At the r2SCAN meta-GGA level, Hf in Au at 850 K shows a ΔG<sub>seg</sub> at grain boundaries of -0.206 eV, a segregation energy at the most favorable site of -0.239 eV and a solute misfit volume of 2.738 Å³. At the r2SCAN meta-GGA level, Ni alloyed with Ir (T = 900 K) shows a ΔG<sub>seg</sub> at grain boundaries of -0.205 eV, a segregation energy at the most favorable site of -0.434 eV and a solute misfit volume of 4.855 Å³. At the r2SCAN meta-GGA level, Ru alloyed with Sn (T = 450 K) shows a ΔG<sub>seg</sub> at grain boundaries of -0.703 eV, a segregation energy at the most favorable site of -0.978 eV and a solute misfit volume of 5.986 Å³. According to r2SCAN meta-GGA, W alloyed with Cu (T = 450 K) has a ΔG<sub>seg</sub> at grain boundaries of -1.254 eV, a segregation energy at the most favorable site of -1.633 eV and a solute misfit volume of -3.034 Å³.